Calculated properties

Formula  Symmetry  Method  Remark  Hf2ZrCN2–Mo2ZrCN2 mixing energy (I4/mmm endmembers as reference) [meV/atom]
C2Hf3MoN4Zr2  No. 38  PET-OMat-S (machine-learned potential)  doubtful: the cell and its end members may not have kept one structure  -20.45